Calculations on a neutral O-site vacancy (site 1 of 8) in ZnCdMg2O4 (Pm) (supercell size: 64 atoms) with RS-DDH yield a calculated maximum gap around the Fermi energy of 3.158 eV and a calculated gap between the highest occupied and lowest unoccupied levels of 3.158 eV.
Calculations on NaCl-type yttrium monosulfide with r2SCAN yield an enthalpy of formation of -2.3 eV per atom.
Calculations on a neutral Ge-on-Mo antisite in Nb4MoGe3 (C2/c) (32-atom cell, from the pure elements) with r2SCAN yield a formation energy E_f of 1.4 eV.
With HSE06+D3(BJ), we obtain for La substituting for Ta in 2H-tantalum disulfide (1/8 substitution) (remark: doubtful: it includes the strain energy of another functional's geometry) an energy of substitution of 1.0 eV.
Calculations on a neutral W-site vacancy in WTaS2Se2 (R3m) (24-atom simulation cell, with respect to the elemental phases) with HSE06 (remark: doubtful: it includes the strain energy of another functional's geometry) yield a formation energy E_f of 5.9 eV.
Calculations on ReLi2I6 (P-31m) with rVV10 (remark: not the ground state) yield a magnetization M of 0.3 μB per atom.
With PET-MAD-S 1.6 (machine-learned potential), we obtain for CuFrF3 (I4/mcm) a second-order elastic constant C44 of 29.23 GPa, a Poisson's ratio (Hill) of 0.272, an aggregate compressional wave velocity V_P of 3.311 km/s, a transverse acoustic velocity v_T in polycrystalline form of 1.853 km/s and a Θ_D (elastic) of 237.2 K.
Calculations on Si substituting for Ga in GaNa3I4 (I4/mmm) (1/4 substitution) with r2SCAN yield a lattice parameter along the a axis of 6.478 angstrom, a unit-cell edge length c of 12.94 angstrom, an avg. dopant–NN distance (6 neighbors) of 3.158 angstrom and a relative change in volume per atom of -1.337 %.